Simulation summary

rev-vdW-DF2 predicts that SiH2Br on a ScSi(010) surface terminated by both Sc and Si atoms (indexed with c < a < b) (remark: this method missed its lab check; a bond is so stretched that an adsorbate may be little more than its pieces; some starts fell apart, so it may be short-lived) has a formation energy E_f with respect to gaseous SiH4, HBr and H2 of -2.73 eV.
RPBE//rev-vdW-DF2 gives Mo(CH3C(CH2)(CH3)N) adsorbed on Si-terminated Mo5Si3(110) (remark: the same calculation in rev-vdW-DF2 missed its lab check) a formation energy w.r.t. Mo(s) + CH4(g) + NH3(g) + H2(g) of 4.94 eV.
HSE06 (relaxed in HSE06) gives N on O's site in amorphous InGaZnO4 (cooled at 270 K/ps) (mean over sites, Fermi level at the conduction band minimum, against ½N2 and ½O2) (remark: a learned potential made the glass; not checked against measurements, and a related check on crystals missed) an E_f (q = +1) of 5.56 eV, an E_f (q = 0) of 4.76 eV and an E_f (q = -1) of 3.79 eV.
r2SCAN+rVV10//rev-vdW-DF2 gives Si(CH3)2(ads) on Ru(0001) (remark: the same calculation in rev-vdW-DF2 missed its lab check) a formation energy E_f with respect to gaseous CH4, SiH4 and H2 of -1.20 eV.
r2SCAN+rVV10//rev-vdW-DF2 gives Ni(CH2CHCH2)(ads) on NiAl(110) with Al/Ni termination (remark: the same calculation in rev-vdW-DF2 missed its lab check) a formation energy, ΔE_form, using solid Ni, CH4 gas and H2 gas as references of 3.36 eV.
DD-PBE0 gives an intact O2 molecule in the interstitial space of amorphous In–Ga–Zn oxide (In/Ga/Zn = 3/2/1) (site next to a void, relaxing at q = 0 to triplet O2 with no O–metal bonds, Fermi level at the CBM, referenced to gas-phase O2) (remark: a learned potential made the glass; not checked against measurements, and a related check on crystals missed; without dispersion; one site in one model; includes a lasting rearrangement of the glass) an E_f (q = -2) of -0.36 eV.
HISS gives an O vacancy near the interface of Hf0.5Zr0.5O2/SiO2 on Si(001) (0.1 Å into the amorphous SiO2 from interface 3, the second interface of SiO2 with Hf0.5Zr0.5O2, at a site bonded to 2 Hf + 1 Zr, Fermi level at the VBM of Si, against O2 molecules) (remark: one site in one model; not checked against measurements) an E_f (q = +1) of 5.76 eV and an E_f (q = 0) of 6.29 eV.
HISS gives a-In-Ga-O (In:Ga = 1:5) containing an O_i defect (site relaxing to a peroxide at q = 0, d(O–Ga) = 1.91, 2.07 Å on the first O and 1.98, 2.29 Å on the second, E_F = E_CBM, μ_O = ½E(O2)) (remark: a learned potential made the glass; not checked against measurements, and a related check on crystals missed; one site in one model) an E_f (q = 0) of 1.23 eV and an E_f (q = -2) of -1.88 eV.
rev-vdW-DF2 predicts that Ti(CH2) on the Si-terminated (021) facet of TiSi2 in the C49 structure (axis convention a < c < b) (remark: this method missed its lab check) has a formation energy, ΔE_form, using solid Ti, CH4 gas and H2 gas as references of 0.14 eV.
optB88-vdW//rev-vdW-DF2 gives NH2* on O-precovered Rh(111), 9.9 O nm⁻² (supercell area of 1.01 nm²) (remark: the same calculation in rev-vdW-DF2 missed its lab check on clean surfaces; the layer rearranges into a higher form than its reference, and a lower one may exist; the search may have missed a lower arrangement of the layer) a formation energy w.r.t. NH3(g) + H2(g) of 0.23 eV and an adsorption energy penalty vs. the clean surface (positive = weaker binding) of 0.72 eV.
r2SCAN+rVV10//rev-vdW-DF2 gives Mo(OH)/MoSi2(10-11) (hexagonal phase, Si termination) (remark: the same calculation in rev-vdW-DF2 missed its lab check) a formation energy, ΔE_form, using solid Mo, H2O gas and H2 gas as references of -0.63 eV.
rev-vdW-DF2 predicts that Mo(HI)(NH)I3 adsorbed on the Mo/N-terminated (001) surface of β-Mo2N (remark: this method missed its lab check; the program warned about an electronic state; some starts fell apart, so it may be short-lived) has a formation energy w.r.t. Mo(s) + HI(g) + NH3(g) + H2(g) of -6.45 eV.
r2SCAN+rVV10//rev-vdW-DF2 predicts that CH2OH adsorbed on Al/Sc-terminated Al3Sc(111) (remark: the same calculation in rev-vdW-DF2 missed its lab check) has a formation energy E_f with respect to gaseous CH4, H2O and H2 of 0.90 eV.
r2SCAN gives F on O's site in amorphous In-Ga-Zn oxide (In:Ga:Zn = 1:4:1) (at an O site originally bonded to Ga at 1.81 Å, Ga at 1.87 Å, Zn at 1.94 Å, Fermi level at the conduction band minimum, against ½F2 and ½O2) (remark: a learned potential made the glass; not checked against measurements; one site in one model) an E_f (q = +1) of -0.39 eV and an E_f (q = -1) of 1.14 eV.
optB88-vdW//rev-vdW-DF2 gives the CH(O)CHCH2CH2CHCH ring adsorbed on Ir(211) (remark: the same calculation in rev-vdW-DF2 missed its lab check) a formation energy E_f with respect to gaseous H2O, CH4 and H2 of 4.45 eV.
RPBE//rev-vdW-DF2 gives CH2C(O)CHC(CH)O(ads) on Pt(111) (remark: the same calculation in rev-vdW-DF2 missed its lab check) a formation energy E_f with respect to gaseous CH4, H2O and H2 of 8.37 eV.
RPBE//rev-vdW-DF2 gives atomic Rh adsorbed on Si-terminated MnP-type RhSi(011) (axes b < a < c) (remark: the same calculation in rev-vdW-DF2 missed its lab check) a ΔE_form vs. Rh(s) of 0.54 eV.
RPBE//rev-vdW-DF2 predicts that CH3C on Al-terminated RuAl(100) (remark: the same calculation in rev-vdW-DF2 missed its lab check) has a formation energy w.r.t. CH4(g) + H2(g) of 3.32 eV.
RPBE//rev-vdW-DF2 predicts that Ta((CH3)3CN)(N(CH3)2)2N adsorbed on N-terminated ε-TaN(10-11) (remark: the same calculation in rev-vdW-DF2 missed its lab check) has a formation energy w.r.t. Ta(s) + CH4(g) + NH3(g) + H2(g) of 5.41 eV.
HISS gives amorphous indium zinc oxide (1:5 In:Zn) with one O replaced by F (O site with original O–Zn bond lengths of 1.93, 1.99, 2.04 and 2.07 Å, E_F at the CBM, referenced to ½F2 and ½O2) (remark: a learned potential made the glass; not checked against measurements; one site in one model) an E_f (q = +1) of -1.04 eV.
DD-PBE0 gives amorphous gallium zinc oxide (1:5 Ga:Zn) with one O replaced by F (O site with original O–Zn bond lengths of 1.90, 1.95, 1.99 and 2.06 Å, E_F at the CBM, referenced to ½F2 and ½O2) (remark: a learned potential made the glass; not checked against measurements; one site in one model) an E_f (q = +1) of 0.16 eV.
rev-vdW-DF2 gives the Ti(N(CH3)2)3 surface species on the Al-terminated (110) face of Al3Ti (remark: this method missed its lab check) a formation energy w.r.t. Ti(s) + CH4(g) + NH3(g) + H2(g) of 2.16 eV.
optB88-vdW//rev-vdW-DF2 predicts that BI(ads) on Mo(321) (remark: the same calculation in rev-vdW-DF2 missed its lab check; some starts fell apart, so it may be short-lived) has a formation energy E_f with respect to gaseous BH3, HI and H2 of -2.37 eV.
HISS predicts that an O monovacancy near the interface of Al2O3-capped, As-terminated In0.5Ga0.5As(001) (2.8 Å into the amorphous Al2O3 from interface 1, the upper As-terminated (001) face of In0.5Ga0.5As against Al2O3, at a site bonded to 3 Al, Fermi level at the VBM of In0.5Ga0.5As, against O2 molecules) (remark: one site in one model; not checked against measurements) has an E_f (q = 0) of 6.71 eV.